Computed values

At the HSEsol level, Cs2VI3F (Immm) shows a net spin moment of 0.4 μB/atom.
According to r2SCAN, BaSrLaRuO6 (R3) (under uniaxial strain of -1.5% in the [11-20] direction) (remark: not the ground state) has a net spin moment of 0.3 μB/atom.
At the LDA level, CdCo3Ge2 (P6/mmm) shows a net spin moment of 0.1 μB/atom.
According to r2SCAN, Sr2RuZnO6 (I4/m) has a net spin moment of 0.2 μB/atom.
According to GAM, TiAl3-type VPd3 (+4.5% [100]/[001] shear strain) has a net spin moment of 0.5 μB/atom.
At the rVV10 level, VSnS2Te2 (P3m1) shows a net spin moment of 0.2 μB/atom.
According to TPSSh, KLu2FeO6 (R-3) has a net spin moment of 0.3 μB/atom.
According to PBEsol+SOC, CrPd2Ni3P3 (Amm2) has a net spin moment of 0.2 μB/atom.
At the SCAN level, CrHfAs2 (P-3m1) (-2% (0001) biaxial strain) shows a net spin moment of 0.0 μB/atom.
At the HSE12 level, BaSrCrTaO6 (F-43m) (at 4 GPa) (remark: not the ground state) shows a net spin moment of 0.3 μB/atom.
According to PBEsol, YLuCo2C2 (Fmmm) has a net spin moment of 0.1 μB/atom.
According to PBEsol, CsLiMnTe2 (I-4m2) (-0.8% (001) biaxial strain) (remark: not the ground state) has a net spin moment of 1.0 μB/atom.